Q: What does r²SCAN+rVV10 on rev-vdW-DF2 geometries give for an ordered monolayer of the phosphonic acid C12H27O3P (R-PO(OH)2 → RPO3* + H2, R = dodecyl) on clean Rh(111) (1-molecule cell, 4.02 molecules/nm²) (remark: not checked against measurements)?
A: The reaction energy per molecule (from the uncoated surface and the gas, negative if favourable) is -2.02 eV and the work function of the uncoated surface is 5.24 eV.

Task: estimate the r²SCAN+rVV10 on rev-vdW-DF2 geometries result for an ordered monolayer of the thiol C6HF5S (R-SH → RS* + H*, R = pentafluorophenyl, H* on a surface anion) on pristine AlN(10-10) (2-molecule cell, 4.32 molecules/nm²) (remark: not checked against measurements).
Answer: reaction energy per molecule (from the uncoated surface and the gas, negative if favourable) -3.41 eV

Task: estimate the rev-vdW-DF2 result for an ordered monolayer of the phosphonic acid C6H7O3P (R-PO(OH)2 → RPO3H* + ½ H2, R = phenyl) on clean Pt(111) (1-molecule cell, 3.75 molecules/nm²) (remark: not checked against measurements).
Answer: reaction energy per molecule (from the uncoated surface and the gas, negative if favourable) -1.16 eV, reaction energy per area (from the uncoated surface and the gas, negative if favourable) -4.4 eV/nm² and work function of the uncoated surface 5.99 eV

Task: estimate the r²SCAN+rVV10 on rev-vdW-DF2 geometries result for an ordered monolayer of the alcohol C8H18O (R-OH → RO* + ½ H2, R = octyl) on clean Ag(111) (1-molecule cell, 4.63 molecules/nm²) (remark: not checked against measurements).
Answer: reaction energy per molecule (from the uncoated surface and the gas, negative if favourable) -0.54 eV and work function of the uncoated surface 4.53 eV

Task: estimate the BEEF-vdW on rev-vdW-DF2 geometries result for an ordered monolayer of the carboxylic acid C11H5F17O2 (R-COOH → RCOO* + ½ H2, R = 1H,1H,2H,2H-perfluorodecyl) on clean Cu(110) (2-molecule cell, 3.19 molecules/nm²) (remark: not checked against measurements; a thicker slab binds a little more weakly).
Answer: reaction energy per molecule (from the uncoated surface and the gas, negative if favourable) -1.60 eV

Q: What does r²SCAN+rVV10 on rev-vdW-DF2 geometries give for an ordered monolayer of the phosphonic acid C12H27O3P (R-PO(OH)2 → RPO3H* + ½ H2, R = dodecyl) on bare CoSi2(111), ending in a Si-Co-Si trilayer (3.28 molecules per nm², 2 per cell) (remark: not checked against measurements)?
A: The reaction energy per molecule (from the uncoated surface and the gas, negative if favourable) is -3.04 eV and the work function of the uncoated surface is 5.34 eV.

Q: What does rev-vdW-DF2 give for an ordered monolayer of the carboxylic acid C7H6O2 (R-COOH → RCOO* + ½ H2, R = phenyl) on bare Re(0001) (3.81 molecules per nm², 2 per cell) (remark: not checked against measurements; a ring has leant over, and binds through its carbons)?
A: The reaction energy per molecule (from the uncoated surface and the gas, negative if favourable) is -1.97 eV and the reaction energy per area (from the uncoated surface and the gas, negative if favourable) is -7.5 eV/nm².

Task: estimate the BEEF-vdW on rev-vdW-DF2 geometries result for an ordered monolayer of the amine C10H6F17N (R-NH2 → RNH2*, R = 1H,1H,2H,2H-perfluorodecyl) on bare Ru(0001) (2.65 molecules per nm², 1 per cell) (remark: not checked against measurements).
Answer: reaction energy per molecule (from the uncoated surface and the gas, negative if favourable) -1.73 eV and work function of the uncoated surface 5.24 eV

Task: estimate the rev-vdW-DF2 result for an ordered monolayer of the carboxylic acid C13H10O2 (R-COOH → RCOO* + ½ H2, R = biphenyl-4-yl) on bare RuAl(110) (3.99 molecules per nm², 2 per cell) (remark: not checked against measurements; r2SCAN+rVV10's magnetism here may be an artefact).
Answer: reaction energy per molecule (from the uncoated surface and the gas, negative if favourable) -1.98 eV, reaction energy per area (from the uncoated surface and the gas, negative if favourable) -7.9 eV/nm² and work function of the uncoated surface 4.94 eV

Q: What does BEEF-vdW on rev-vdW-DF2 geometries give for an ordered monolayer of the phosphonic acid C11H26NO3P (R-PO(OH)2 → RPO3H* + ½ H2, R = 11-aminoundecyl) on clean W(110) (1-molecule cell, 3.54 molecules/nm²) (remark: not checked against measurements)?
A: The reaction energy per molecule (from the uncoated surface and the gas, negative if favourable) is -2.99 eV and the work function of the uncoated surface is 5.05 eV.

Q: What does optB88-vdW on rev-vdW-DF2 geometries give for an ordered monolayer of the thiol C18H38S (R-SH → RS* + ½ H2, R = octadecyl) on bare β-Mo2N(001) (3.69 molecules per nm², 2 per cell) (remark: not checked against measurements; r2SCAN+rVV10's magnetism here may be an artefact; the uncoated surface has a lower, rebuilt form)?
A: The reaction energy per molecule (from the uncoated surface and the gas, negative if favourable) is -4.18 eV.

Q: What does rev-vdW-DF2 give for an ordered monolayer of the carboxylic acid C13H26O2 (R-COOH → RCOO* + ½ H2, R = dodecyl) on bare WC(0001), ending in W (2-molecule cell, 3.9 molecules/nm²) (remark: not checked against measurements; a carboxylate has bent over, and binds through its carbon too)?
A: The reaction energy per molecule (from the uncoated surface and the gas, negative if favourable) is -2.88 eV and the reaction energy per area (from the uncoated surface and the gas, negative if favourable) is -11.3 eV/nm².

Task: estimate the r²SCAN+rVV10 on rev-vdW-DF2 geometries result for an ordered monolayer of the silanetriol C11H24O3Si (O-H* + R-Si(OH)3 → O-Si(OH)2R* + H2O, R = undec-10-enyl) on (0001)-oriented α-Al2O3 with a hydroxylated surface (15.3 bridging OH sites/nm²) (2-molecule cell, 3.41 molecules/nm²) (remark: not checked against measurements; the silanes aren't cross-linked).
Answer: reaction energy per molecule (from the uncoated surface and the gas, negative if favourable) -1.17 eV

Q: What does optB88-vdW on rev-vdW-DF2 geometries give for an ordered monolayer of the amine C4H11N (R-NH2 → RNH2*, R = butyl) on pristine NiAl(110) (1-molecule cell, 4.33 molecules/nm²) (remark: not checked against measurements)?
A: The reaction energy per molecule (from the uncoated surface and the gas, negative if favourable) is -1.18 eV.

Q: What does rev-vdW-DF2 give for an ordered monolayer of the carboxylic acid C7HF5O2 (R-COOH → RCOO* + H*, R = pentafluorophenyl, H* on a surface anion) on bare anatase TiO2(101) (3.45 molecules per nm², 2 per cell) (remark: not checked against measurements)?
A: The reaction energy per molecule (from the uncoated surface and the gas, negative if favourable) is -1.71 eV and the reaction energy per area (from the uncoated surface and the gas, negative if favourable) is -5.9 eV/nm².

Task: estimate the optB88-vdW on rev-vdW-DF2 geometries result for an ordered monolayer of the alkyne C20H38 (R-C≡CH → RCC* + ½ H2, R = octadecyl) on clean Ta(110) (2-molecule cell, 5.21 molecules/nm²) (remark: not checked against measurements).
Answer: reaction energy per molecule (from the uncoated surface and the gas, negative if favourable) -5.76 eV

Q: What does rev-vdW-DF2 give for an ordered monolayer of the sulfonic acid C4H10O3S (R-SO3H → RSO3* + H*, R = butyl, H* on a surface anion) on clean β-Ga2O3(010) slab (1-molecule cell, 1.46 molecules/nm²) (remark: not checked against measurements; the uncoated surface has a lower, rebuilt form)?
A: The reaction energy per molecule (from the uncoated surface and the gas, negative if favourable) is -3.66 eV and the reaction energy per area (from the uncoated surface and the gas, negative if favourable) is -5.3 eV/nm².

Q: What does rev-vdW-DF2 give for an ordered monolayer of the carboxylic acid C9H18O2 (R-COOH → RCOO* + H*, R = octyl, H* on a surface anion) on pristine GaN(10-10) (1-molecule cell, 3.04 molecules/nm²) (remark: not checked against measurements)?
A: The reaction energy per molecule (from the uncoated surface and the gas, negative if favourable) is -3.98 eV and the reaction energy per area (from the uncoated surface and the gas, negative if favourable) is -12.1 eV/nm².

Task: estimate the r²SCAN+rVV10 on rev-vdW-DF2 geometries result for an ordered monolayer of C6H6O (R-OH → RO* + ½ H2, R = phenyl) on bare Au(111) (3.43 molecules per nm², 1 per cell) (remark: not checked against measurements; without the herringbone reconstruction).
Answer: reaction energy per molecule (from the uncoated surface and the gas, negative if favourable) 0.28 eV and work function of the uncoated surface 5.28 eV

Q: What does rev-vdW-DF2 give for an ordered monolayer of the thiol C7H8S (R-SH → RS* + H*, R = benzyl, H* on a surface anion) on clean monoclinic ZrO2(-111) (2-molecule cell, 4.51 molecules/nm²) (remark: not checked against measurements; protons moved, so the layer isn't quite the equation's product)?
A: The reaction energy per molecule (from the uncoated surface and the gas, negative if favourable) is -1.47 eV and the reaction energy per area (from the uncoated surface and the gas, negative if favourable) is -6.6 eV/nm².

Q: What does r²SCAN+rVV10 on rev-vdW-DF2 geometries give for an ordered monolayer of the amine C18H39N (R-NH2 → RNH2*, R = octadecyl) on bare ZnO(10-10) in the wurtzite structure (3-molecule cell, 4.47 molecules/nm²) (remark: not checked against measurements)?
A: The reaction energy per molecule (from the uncoated surface and the gas, negative if favourable) is -2.89 eV.

Task: estimate the optB88-vdW on rev-vdW-DF2 geometries result for an ordered monolayer of the thiol C11H22S (R-SH → RS* + ½ H2, R = undec-10-enyl) on pristine TiN(100) (2-molecule cell, 3.2 molecules/nm²) (remark: not checked against measurements).
Answer: reaction energy per molecule (from the uncoated surface and the gas, negative if favourable) -2.42 eV

Q: What does r²SCAN+rVV10 on rev-vdW-DF2 geometries give for an ordered monolayer of the carboxylic acid C7H5F9O2 (R-COOH → RCOO* + H*, R = 1H,1H,2H,2H-perfluorohexyl, H* on a surface anion) on bare monoclinic WO3(001) (3.69 molecules per nm², 2 per cell) (remark: not checked against measurements; protons moved, so the layer isn't quite the equation's product)?
A: The reaction energy per molecule (from the uncoated surface and the gas, negative if favourable) is -1.95 eV.

Task: estimate the rev-vdW-DF2 result for an ordered monolayer of the thiol C4H10S (R-SH → RS* + ½ H2, R = butyl) on bare ZrN(100) (4.77 molecules per nm², 1 per cell) (remark: not checked against measurements).
Answer: reaction energy per molecule (from the uncoated surface and the gas, negative if favourable) -2.14 eV, reaction energy per area (from the uncoated surface and the gas, negative if favourable) -10.2 eV/nm² and work function of the uncoated surface 2.74 eV

Task: estimate the r²SCAN+rVV10 on rev-vdW-DF2 geometries result for an ordered monolayer of the amine C6H7N (R-NH2 → RNH2*, R = phenyl) on bare Ir(111) (3.93 molecules per nm², 2 per cell) (remark: not checked against measurements; a thicker slab probably binds a little more strongly).
Answer: reaction energy per molecule (from the uncoated surface and the gas, negative if favourable) -1.42 eV

Task: estimate the r²SCAN+rVV10 on rev-vdW-DF2 geometries result for an ordered monolayer of the amine C4H11N (R-NH2 → RNH2*, R = butyl) on clean Al(111) (2-molecule cell, 4.15 molecules/nm²) (remark: not checked against measurements; a thicker slab binds a little more weakly).
Answer: reaction energy per molecule (from the uncoated surface and the gas, negative if favourable) -0.90 eV

Q: What does BEEF-vdW on rev-vdW-DF2 geometries give for an ordered monolayer of the carboxylic acid C13H26O2 (R-COOH → RCOO* + ½ H2, R = dodecyl) on pristine TiC(100) (1-molecule cell, 5.36 molecules/nm²) (remark: not checked against measurements)?
A: The reaction energy per molecule (from the uncoated surface and the gas, negative if favourable) is -1.33 eV and the work function of the uncoated surface is 4.64 eV.

Q: What does BEEF-vdW on rev-vdW-DF2 geometries give for an ordered monolayer of the amine C6H7N (R-NH2 → RNH2*, R = phenyl) on bare tetragonal SrTiO3(001), SrO-ended (2.2 molecules per nm², 2 per cell) (remark: not checked against measurements; protons moved, so the layer isn't quite the equation's product)?
A: The reaction energy per molecule (from the uncoated surface and the gas, negative if favourable) is -0.97 eV.

Task: estimate the BEEF-vdW on rev-vdW-DF2 geometries result for an ordered monolayer of the carboxylic acid C7H5F9O2 (R-COOH → RCOO* + H*, R = 1H,1H,2H,2H-perfluorohexyl, H* on a surface anion) on pristine (110) surface of rutile SnO2 (1-molecule cell, 2.33 molecules/nm²) (remark: not checked against measurements; sensitive to the slab's thickness).
Answer: reaction energy per molecule (from the uncoated surface and the gas, negative if favourable) -2.73 eV

Q: What does rev-vdW-DF2 give for an ordered monolayer of the alcohol C10H5F17O (R-OH → RO* + ½ H2, R = 1H,1H,2H,2H-perfluorodecyl) on bare Ni(111) (3.21 molecules per nm², 1 per cell) (remark: not checked against measurements)?
A: The reaction energy per molecule (from the uncoated surface and the gas, negative if favourable) is -1.21 eV, the reaction energy per area (from the uncoated surface and the gas, negative if favourable) is -3.9 eV/nm² and the work function of the uncoated surface is 5.38 eV.

Q: What does BEEF-vdW on rev-vdW-DF2 geometries give for an ordered monolayer of the phosphonic acid C6H2F5O3P (R-PO(OH)2 → RPO3H* + H*, R = pentafluorophenyl, H* on a surface anion) on bare monoclinic HfO2(001) (2.53 molecules per nm², 2 per cell) (remark: not checked against measurements; the surface may rebuild to a lower form; protons moved, so the layer isn't quite the equation's product; includes a rearrangement of the surface)?
A: The reaction energy per molecule (from the uncoated surface and the gas, negative if favourable) is -3.26 eV.

Task: estimate the r²SCAN+rVV10 on rev-vdW-DF2 geometries result for an ordered monolayer of the alcohol C10H5F17O (R-OH → RO* + H*, R = 1H,1H,2H,2H-perfluorodecyl, H* on a surface anion) on pristine MgO(100) (2-molecule cell, 3.79 molecules/nm²) (remark: not checked against measurements; protons moved, so the layer isn't quite the equation's product).
Answer: reaction energy per molecule (from the uncoated surface and the gas, negative if favourable) -1.64 eV